{"formula": "Si(111), with one H on each top Si atom", "case": "gain peak (mostly the antisymmetric C-H stretch of CH3 bonded to C) in the infrared difference spectrum (after less before, reacting groups only, field normal to the surface, 20 cm-1 line width) of the step Si-H* + Hf(NEtMe)4 → Si-Hf(NEtMe)3* + HNEtMe, 1.2 nm² cell", "xc": "r2SCAN+rVV10", "remark": "not checked against measurements; this method's intensities are noisy on Si and Ge, and weak ones by twofold or more; the product may have lower forms", "infrared intensity per cell of a single line as high as the gain peak [km/mol]": 39}